[DFT-PBEsol] CaMnRuGe2 [I-4m2], (100) surface, 8.0 Å film: density of states N(E) averaged over approximately E_F ± 0.2 eV = 0.597 states/eV per atom, spin polarization around the Fermi energy = -21.96 %, highest spin moment of any atom = 3.274 μ_B